Computed values

formula & space group & system & functional & remark & result \\
\hline
Nb2MoGa & P42/mmc, tetragonal & spin-orbit: if heavy & isotropic Eliashberg theory in r2SCAN & - & isotropic Migdal–Eliashberg critical temperature 12.3 K \\
Ca4Cu5O10 & Cmme & - & r2SCAN+U & - & cell volume per atom 12.2 Å3/atom \\
Si3B4O12 & C2, monoclinic & (100)-oriented surface & r2SCAN+rVV10 & perhaps lowered by a distortion & γ_surf 0.93 J m⁻² \\
Ca2Mg2Cu6Zn9 & R-3m, rhombohedral & (10-11)-oriented surface & r²SCAN & - & γ_surf 1.12 J m⁻² \\
Cu4NiRh2SnO8 & P2/m, monoclinic & - & r2SCAN+U & - & G-modulus 49 GPa; elastic modulus (E) 135 GPa \\
FeBe4Al & F-43m & - & GGA-PBEsol & - & cell volume per atom 8.8 Å3/atom \\
AgPbF3 & Pnma, orthorhombic & carriers: both & HSE06 with spin-orbit coupling where it matters & - & CBM effective mass 0.72 mₑ \\
Pb2ThZrO6 & P4bm, tetragonal & (113)-oriented surface & r²SCAN & - & γ_surf 0.52 J m⁻² \\
Y6Sc7Te14 & R-3, rhombohedral & wavelength: 633, thickness: 10 & r2SCAN, from the optical spectrum & - & Drude plasma energy ħω_p 3.30 eV \\
ScHf4N4 & I4/m, tetragonal & (100)-oriented surface & r²SCAN & - & work function Φ 2.88 eV \\
RbMg2BiSe & Cmmm, orthorhombic & - & a learned potential, harmonic, on a structure that the potential relaxed and DFT didn't & - & lowest Γ-point optical phonon frequency from a machine-learned potential (negative if imaginary) 19 cm-1; MLIP highest zone-center phonon frequency without the non-analytical correction 326 cm-1; lowest phonon frequency at cell-doubling wavevectors from a machine-learning potential (negative if imaginary) -20 cm-1; frequency of the most unstable phonon mode with a machine-learned interatomic potential (negative, or 0 if all modes are stable) -20 cm-1; phonon ω_max (MLIP) 326 cm-1 \\
Hf2(CN2)F6 & Cmmm, orthorhombic & - & r2SCANh & - & theoretical Eg 4.51 eV \\
Zn2TeSe & R3m, rhombohedral & - & r2SCAN+rVV10 & - & ΔHf -0.65 eV/atom \\
AlTi4N5 & I4/mmm, tetragonal & - & r²SCAN & - & second-highest principal plasma energy divided by the highest 1; α_sol (flat surface) 31 %; light transmittance τv of a layer of thickness 10 nm under daylight illumination 68 %; plasmonic quality factor −ε1/ε2 at 800 nm 1.94; reflectance at 800 nm 86 %; absolute reflectance anisotropy between polarizations at 800 nm 16 points \\
Pt16Sn16S15 & R3, rhombohedral & - & r²SCAN & - & lattice thermal conductivity along the a axis at 300 K from the Boltzmann transport equation with r2SCAN 5.02 W/m·K; lattice contribution to the thermal conductivity along b at 300 K (Boltzmann transport, r2SCAN meta-GGA) 5.02 W/m·K; c-axis lattice thermal conductivity at 300 K from the Boltzmann transport equation with r2SCAN 6.38 W/m·K; Λ50 at 300 K (phonon BTE, r2SCAN) 163.2 nm; isotope-pure κph at T = 300 K, averaged over directions (BTE, r2SCAN) 5.54 W/m·K; r2SCAN BTE 4ph share of heat-carrying phonon scattering at T = 300 K 2.9 % \\
NaLaAlSbO6 & R3, rhombohedral & - & r²SCAN & - & density 5.96 g/cm^3; signed distance to the hull of all other phases (positive above) 51 meV/atom; atomization energy per atom 5.47 eV/atom \\
ErGa3 & Pm-3m, cubic & - & anisotropic Eliashberg theory in PBEsol & - & anisotropic Eliashberg Tc 1.8 K \\
YHg2 & P6/mmm, hexagonal & - & r²SCAN & - & density 11.38 g/cm^3; signed distance to the hull of all other phases (positive above) 8 meV/atom; atomization energy per atom 2.18 eV/atom; total density of states (TDOS) at EF 0.52 per eV per atom \\
Mg3NiO4 & Pm-3m, cubic & temperature: 300, grain: 20 & Boltzmann equation in PET-OMat, on a structure that the potential relaxed and DFT didn't & - & κC/(κP + κC) at 300 K (phonon BTE, ML potential) 2.25 %; proportion of heat-carrying phonon scattering due to 4-phonon interactions at 300 K (Peierls-Boltzmann equation, machine-learning force field) 7.5 %; phonon mean free path at 50% cumulative lattice thermal conductivity at 300 K (BTE, machine-learning potential) 95.2 nm; lattice thermal conductivity along the a axis at 300 K from the Boltzmann transport equation with a machine learning interatomic potential 26.70 W/m·K; MLIP-BTE κl ∥ b at 300 K 26.70 W/m·K; lattice thermal conductivity along the c axis at 300 K (BTE, MLIP) 26.70 W/m·K \\
Ir4GaGe3 & R3, rhombohedral & - & r2SCAN+rVV10 & - & cell volume per atom 14.5 Å3/atom \\
Rh4Zn3Al & Im-3m, cubic & - & GGA-PBEsol & - & resistivity of a square wire of width 8 nm at 300 K 17.0 μΩ-cm \\
CsCo4As4 & Cmmm, orthorhombic & - & r²SCAN & - & cell volume per atom 23.9 Å3/atom \\
K2Se5 & Cmcm, orthorhombic & - & r2SCAN+rVV10 & - & ΔHf -0.69 eV/atom \\
CsRbZrTe3 & P21/c, monoclinic & temperature: 300 & r²SCAN & - & c-axis lattice thermal conductivity at 300 K from the Boltzmann transport equation with r2SCAN 0.77 W/m·K \\